Compound	Functional	Boundary energy [J/m²]	Excess volume [Å]
a Σ9(114) grain boundary in Mo, second form	PET-MAD (a learned potential)	2.20	-0.00782